Computed values

[HSE06 ΔSCF on r2SCAN+rVV10 geometries] α-cristobalite SiO2(101) with 4.9 single silanols per nm², C atom (in C7H12HfN; bonded to H, 2 C and Hf; one of 5 alike) of the adsorbed product of the step O-Hf(C5H5)(NMe2)2* + H2 → O-HfH(C5H5)(NMe2)* + HNMe2 (earlier: HfCp(NMe2)3 binds at O-H and loses NMe2 as HNMe2), coverage 0.61 per nm² (remark: not checked against measurements; the product may have lower forms): core-level C 1s binding-energy shift (relative to C bonded to H, 2 C and Hf in gaseous HfCp(NMe2)3) = 0.41 eV